Compound, Theory, Remark, "d_TS(Si-I), breaking bond [Å]", Magnitude of the imaginary frequency at the transition state in the rigid-slab approximation [cm-1], q_Bader(ads) at the TS [e], Zero-point energy correction to the forward activation energy [eV]
the reaction cyclo[C(CH3)(SiI2)CHCHCHCH]* → cyclo[C(CH3)(SiI)CHCHCHCH]* + I* on Sc/Si-terminated ScSi(010) (axes c < a < b), rev-vdW-DF2, further bonds break past the saddle, 2.90, 53, -1.05, -0.01
dissociation of SiH₂I* into SiH₂* and I* on the Si-terminated HfSi(210) surface (lattice parameters b < c < a), rev-vdW-DF2, -, 3.03, 46, -0.76, -0.01